DFT results

InGa4N2As3 (Imm2) by PET-OMat-S (machine-learned potential) (remark: without LO-TO splitting) => highest phonon wavenumber at q = 0 (without LO–TO splitting) 464 cm-1
LaCu3O4 (Pm-3n), at 4 GPa by HSE06 => electronic DOS in a window of about ±0.4 eV centered on the Fermi energy 0.302 states/eV per atom
ordered K0.5Na0.5NbO3 (Amm2) by rSCAN (remark: doubtful: it includes the strain energy of another functional's geometry) => E_f -2.8 eV atom⁻¹
ordered HgGeTe0.5Se0.5 (P2_1/m) by PBEsol => E_f -0.1 eV atom⁻¹
MoIn2SbO8 (Cmmm) by PBEsol => maximum local spin moment 0.729 Bohr magnetons
Pd7Al (P-1) by r2SCAN => E_f -0.3 eV atom⁻¹
NbSnS3Se (P3m1) by rVV10 => C33 43.17 GPa, C44 12.23 GPa, isotropic Poisson ratio (VRH) 0.251
SiCl2F3I (Cmce), at 0.5 GPa by N12 => theoretical minimum direct energy gap 2.412 eV
β-FeSi2, at 4 GPa by HSE06 (remark: doubtful: two programs disagree under PBEsol) => m_e* 2.69 m_e
W3Pt2Ni (P4/mmm) by PBEsol+DMFT => largest paramagnetic-state d-shell local moment at long times 0.100 Bohr magnetons, highest instantaneous on-site magnetic moment of the d electrons 1.063 Bohr magnetons, quasiparticle mass enhancement 1/Z 1.095
TiIr2 (I4_1/amd) by PBEsol => V/N 14 Å³/atom
Nb3GaN (Cmcm), +0.8% biaxial strain in the (001) plane by PBEsol => electronic DOS in a window of about ±0.2 eV centered on the Fermi energy 0.496 states/eV per atom, elastic strain energy 2.118 meV/atom, ⟨σ_∥⟩ (tension positive) 2.992 GPa
Ca3Ga2O6 (I4/mmm) by HSE06 => V/N 12 Å³/atom
Na2NiCl5 (I4mm) by HISS (remark: doubtful: it relaxed to a cell whose proportions differ from the given one's by over 8%) => theoretical E_gap 1.9 eV
KLaSn2O6 (P4/mmm) by r2SCAN => m_e* 0.24 m_e
tetrabasic lead sulfate (Pb5SO8), +2% biaxial strain in the (001) plane, other dimensions held by r2SCAN (remark: doubtful: the cell may not be fully relaxed) => theoretical E_gap 2.9 eV
Pd3Sb2Sn3 (R-3m) by HSE06 => E_f -0.2 eV atom⁻¹
AuRhGeS4 (Imma), -0.75% biaxial strain in the (100) plane by HSE06 => theoretical E_gap 1.4 eV
C2H6Cl5SeTa (Cmc2_1), +2.25% shear strain between [001] and [100] by r2SCAN (remark: doubtful: the cell may not be fully relaxed) => theoretical minimum direct energy gap 2.523 eV
Zn3In2Se6 (R3), +2.25% uniaxial strain along [11-20] by PBEsol => V/N 25 Å³/atom
InAl5P2As4 (P3m1), -1% biaxial strain in the (0001) plane by r2SCAN+D3(BJ) => theoretical minimum direct energy gap 1.729 eV
Ta5WMo6 (Immm) by SevenNet-l3i5 (machine-learned potential) => wavenumber of the lowest-lying optical phonon at the Brillouin zone centre (negative if imaginary) 92.42 cm-1
NbPSe (P4/nmm) by r2SCAN => electronic DOS in a window of about ±0.2 eV centered on the Fermi energy 0.489 states/eV per atom, modulus of rigidity (Hill average) 22.29 GPa, VRH Young's modulus 57.19 GPa, C11 151.3 GPa, C12 63.95 GPa, C13 13.33 GPa
SrReF6 (R-3) by SevenNet-l3i5 (machine-learned potential) => wavenumber of the lowest-lying optical phonon at the Brillouin zone centre (negative if imaginary) 40.63 cm-1
CuPtNiGa (P4/nmm) by HISS => electronic DOS in a window of about ±0.2 eV centered on the Fermi energy 0.215 states/eV per atom
HfZnGa (P6_3/mmc) by PBEsol => V/N 16 Å³/atom
MnPdPtO6 (P-31c) by PBEsol+DMFT => largest paramagnetic-state d-shell local moment at long times 2.975 Bohr magnetons, highest instantaneous on-site magnetic moment of the d electrons 3.165 Bohr magnetons
ZrRuCoAl (F-43m) by MACE-MPA-0 (machine-learned potential) => V/N 15 Å³/atom
CoIn3 (P4_2/mnm), -1.6% biaxial strain in the (100) plane by PBEsol => electronic DOS in a window of about ±0.4 eV centered on the Fermi energy 0.411 states/eV per atom, elastic strain energy 5.441 meV/atom, ⟨σ_∥⟩ (tension positive) -2.761 GPa
RuFe2ZnC (P4/mmm), at 15 GPa by r2SCAN => total magnetic moment per atom 0.8 μB per atom
CdSn3O4 (I4mm) by LDA => V/N 16 Å³/atom
LaCoZn3 (Pm-3m), at 5 GPa by optB88-vdW+SOC => electronic DOS in a window of about ±0.2 eV centered on the Fermi energy 0.770 states/eV per atom, maximum local spin moment 0.001 Bohr magnetons